We ran r2SCAN+SOC on a neutral Ca interstitial in Ca2AgGa3Al4 (P-4m2) (30-atom cell) and found that its density of states within about 0.4 eV of the Fermi level is 0.265 states/eV per atom.
We ran OFR2 on Lu_Pd in β-PdCu (1 out of 16) and found that its density of states within about 0.4 eV of the Fermi level is 0.496 states/eV per atom.
When Au_Cu in tetragonal Pd3CuGa2 (P4/mmm, tetragonal) (1 out of 4) is calculated with DFT-r2SCAN, the density of states within about 0.4 eV of the Fermi level is 0.346 states/eV per atom.
When Bi_Sb (site 2 of 2) in trigonal AuSb4Te7 (P-3m1, trigonal) (1 out of 12) is calculated with rVV10, the density of states within about 0.4 eV of the Fermi level is 0.412 states/eV per atom.
We ran vdW-DF2 on V_Co^× in tetragonal Mn2CoAl3 (P4/mmm, tetragonal) (24-atom host supercell) and found that its density of states within about 0.4 eV of the Fermi level is 0.575 states/eV per atom, its spin polarisation near the Fermi level is -22.12 %, its net spin moment of the cell is 17.94 μB and its largest spin moment on one atom is 2.311 μB.
We ran DFT-PBEsol on Li_Cu in L12 PdCu3 (8.33% Li doping) and found that its density of states within about 0.4 eV of the Fermi level is 0.338 states/eV per atom.
We ran v2-sregTM on In8N5As3 (P3m1) and found that its density of states within about 0.4 eV of the Fermi level is 0.095 states/eV per atom.
When an atomically thin sheet of Nb2TiSe6 is calculated with vdW-DF-C09, the density of states within about 0.4 eV of the Fermi level is 0.566 states/eV per atom.
We ran DFT-PBEsol on tetragonal La2ScPt3Si4 (P-4m2, tetragonal) and found that its density of states within about 0.4 eV of the Fermi level is 0.436 states/eV per atom.
We ran HISS on Pt_Ni in tetragonal ScTiNi2 (P4/mmm, tetragonal) (25% Pt doping) and found that its density of states within about 0.4 eV of the Fermi level is 0.478 states/eV per atom.
When orthorhombic Co3IrGa4 (Pmmm, orthorhombic) is calculated with optB86b-vdW, the density of states within about 0.4 eV of the Fermi level is 0.529 states/eV per atom, the spin polarisation near the Fermi level is 10.30 % and the largest spin moment on one atom is 0.280 μB.
We ran DFT-HSE06 on Cd_Sn in tetragonal Pd5SnGe (P4/mmm, tetragonal) (1 out of 4) and found that its density of states within about 0.4 eV of the Fermi level is 0.176 states/eV per atom.